{"compound": "CdPbSSe", "space_group": "R3m", "system": "(11-20) surface, 8.1 Å film", "method": "GLLB-SC", "theoretical band gap [eV]": 2.4}
{"compound": "Sb4SeTe5", "system": "2D sheet", "method": "PBE", "lattice constant a [angstrom]": 4.258, "unit cell dimension b [angstrom]": 7.375, "height difference Δz between the highest and lowest atoms [angstrom]": 7.399}
{"compound": "chromium trioxide (CrO3)", "space_group": "No. 40", "system": "Cl_O defect (site 3 of 3), 1/24 substitution", "method": "r²SCAN", "cell spin magnetic moment [μ_B]": 1, "largest on-site spin moment [μ_B]": 0.468}
{"compound": "TiSnS4", "space_group": "No. 10", "system": "2D sheet, 2L", "method": "PBE", "remark": "doubtful", "work function φ [eV]": 6.4}
{"compound": "MnFe5", "space_group": "No. 10", "system": "(100) surface, t_film = 7.2 Å", "method": "r²SCAN", "remark": "doubtful: it includes the strain energy of another functional's geometry", "surface formation energy [J/m²]": 2.9}
{"compound": "CdPbSeTe", "space_group": "No. 156", "system": "(11-20) surface, t_film = 11.6 Å", "method": "PBEsol", "theoretical direct band gap [eV]": 1.406}
{"compound": "diniobium carbide (Nb2C)", "space_group": "No. 164", "system": "(11-20) surface, t_film = 7.8 Å", "method": "PBE", "⟨d_NN⟩ [angstrom]": 2.119, "z_max − z_min of the slab's atomic positions [angstrom]": 6.095, "minimum interatomic distance [angstrom]": 2.084}
{"compound": "MgZn3O4", "space_group": "Cm", "system": "(010) surface, 4.9 Å film", "method": "SevenNet-l3i5 (machine-learned potential)", "surface formation energy [J/m²]": 1.0}
{"compound": "Au3InGa2Sb2", "space_group": "No. 25", "method": "PET-OMAD-S (machine-learned potential)", "maximum zone-centre phonon frequency ω_max of the modelled cell [1/cm]": 202.7, "excess enthalpy over a mechanical mixture of Pmm2 Au3In3Sb2 and Pmm2 Au3Ga3Sb2 [meV/atom]": 3.798}
{"compound": "Au3Mg2", "space_group": "No. 164", "system": "(0001) surface, t_film = 16.8 Å", "method": "LDA", "work function φ [eV]": 3.7}
{"compound": "WC-type molybdenum mononitride", "space_group": "No. 187", "system": "(11-20) surface, t_film = 5.7 Å", "measured": "MoN (phase not stated): work function 5.33 eV (capacitor top electrode material)", "method": "r²SCAN", "work function φ [eV]": 4.4}
{"compound": "HfTi2N3", "space_group": "No. 139", "system": "(110) surface, t_film = 4.4 Å", "method": "PBEsol", "remark": "doubtful: it includes the strain energy of another functional's geometry", "surface formation energy [J/m²]": 1.7}